Simulation summary

ZrGeO4 in P4/nbm; hybrid DFT (HSE06); computed band gap: 5.39 eV
YHOSe in P2_1/m; hybrid DFT (HSE06); computed band gap: 3.07 eV
PbCdOCl2(010) surface in P2_1/c, 6.0 Å film; hybrid DFT (HSE06); computed band gap: 4.68 eV
NbSnTe3Se in Pm; HSE06+D3(BJ); computed band gap: 0.00 eV
In2Po5 in C2/m, two-dimensional structure, 1 layer; HSE06+D3; computed band gap: 1.49 eV
Hf4SiP in P4/mcc, (101) surface, 6.0 Å film; DFT-PBEsol; computed band gap: 0.00 eV
Zr3Ga3Al, (100) slab, about 10 Å thick (on the ordered crystal's own axes), with Ge for the outermost Al; hybrid DFT (HSE06); computed band gap: 0.00 eV
Ga2PSb in I-42d; hybrid DFT (HSE06); computed band gap: 1.57 eV
Nb2Cu, (101) slab, about 8 Å thick, with Ag for the outermost Cu; MGGAC; computed band gap: 0.00 eV
Ru4Ir4Ni(100) surface in I4/mmm, 8.0 Å film; DFT (r2SCAN); computed band gap: 0.00 eV
Sc8AgGa2 in C2/m, (110) surface, 4.4 Å film; DFT (LDA); computed band gap: 0.00 eV
YZr2Ga in Cmcm; DFT-PBEsol; computed band gap: 0.00 eV